InGaZnO4 (amorphous), 13 O atoms (those within 4 Å of the defect) at an O vacancy holding one H (charge -1; as H on metal; the missing O was bonded to 3 In and 1 Ga; nearest metals In at 2.1 Å, In at 2.3 Å, Ga at 2.4 Å, In at 2.6 Å and Ga at 3.7 Å) / r2SCAN meta-GGA (remark: not checked against measurements; a learned potential made the glass; metals trap two of the electrons, and in HSE06 such forms are almost never as stable as charge +1; without the cell's charged background, about 0.2 eV higher per unit of positive charge) / mean O 1s ΔBE (initial state, same atoms, defective minus defect-free) -0.13 eV